formula; space group; case; method; remark; result
Ga12TiY3; P4/mmm; neutral native Ga interstitial (Ga_i), 32 atoms per supercell, pure elements as reference; PBEsol; -; energy of formation 0.66 eV
Li2Ba2ZrS5; C2/m; (010) surface, 4.0 Å film; PET-OMat-S (machine-learned potential); -; surface formation energy 0.40 J/m2
Mn2AgSnSe4; I-42m; In substituting for Sn, 1 in 4; HSE06; -; "total magnetization of the cell 0.523 Bohr magnetons; largest atomic spin magnetic moment 4.355 Bohr magnetons"
Mg2Zn5O7; C2/m; Al substituting for Zn (site 1 of 3), 1 in 15; TM; doubtful: it includes the strain energy of another functional's geometry; substitutional energy -2.04 eV